Simulation summary

dimer-reconstructed Si(100)-(2×1) surface with each dimer atom capped by one H, etch step (*Si)2SiF2 + HF(g) → (*Si)SiF3 + *SiH (HF breaking the Si-Si back bond; once the site has reacted with 1 HF), 1.18 nm² slab cell
functional: HSE06-D3(BJ)//r2SCAN+rVV10
remark: not checked against measurements
E$_{ads}$ of the reactant prior to reaction (more negative = stronger binding): -0.25 eV
reaction energy relative to the separated reactants: -1.06 eV

α-cristobalite SiO$_2$(101) surface with a single-silanol density of 4.9 nm⁻², reaction O-MoCl4* + MeOH → O-MoCl3(OMe)* + HCl (co-reactant's ligand exchange; following O-H* + MoCl5 → O-MoCl4* + HCl; the grafted Mo is bonded to one O of the surface), in-plane supercell area 1.63 nm²
functional: HSE06-D3(BJ)//r2SCAN+rVV10 with a CCSD(T) cluster correction
remark: not checked against measurements
adsorption energy before reaction, E(adsorbed) − E(separated): -1.13 eV
overall reaction energy, from separated reactants to separated products: 0.07 eV
reaction energy from separated reactants to adsorbed products, before desorption: -0.36 eV
E$_{des}$ of the gaseous product: 0.43 eV